DFT results

Crystal & Case & Theory & Remark & Result \\
\hline
non-crystalline InGaZnO$_4$ formed by cooling at 3 kelvin per picosecond & O atom (neighbours Zn at 1.97 Å (which has 4 O), In at 2.17 Å (6 O), Zn at 2.22 Å (5 O), In at 2.26 Å (6 O); 2.48 Å from the defect) with the most spin in its sphere at interstitial H (charge 0; as H on metal; nearest metals Zn at 1.7 Å, Zn at 1.8 Å, Ga at 2.9 Å, Zn at 3.4 Å and Zn at 3.5 Å) & LAK on r2SCAN geometries & a learned potential made the glass; this form is never the stable one in HSE06 & net s spin on the atom (in its PAW sphere) 0.005 electrons; net p spin on the atom (in its PAW sphere) 0.189 electrons \\
amorphous SiO$_2$ film surface with an areal OH density of 4.1/nm² & reaction O-[C6H15Si]* + HfCl4 → O-HfCl3* + [C6H15Si]Cl at a full inhibitor layer of butyl(dimethylamino)dimethylsilane (bound by SiMe2(nBu)(NMe2) + H* → SiC6H15* + C2H7N; 2.1 per nm²), less one molecule per cell,, A = 1.45 nm², P = 10 Pa & transition-state theory on r2SCAN+rVV10 & not checked against measurements; one patch of a glass that a learned potential made; the slab has a lower form; with estimated vibrations & log10 of the prefactor of the reaction from the adsorbed state in s⁻¹ (250 °C) 13.1; log10 of the rate constant of the reaction from the adsorbed state in s⁻¹ (250 °C) -2.2 \\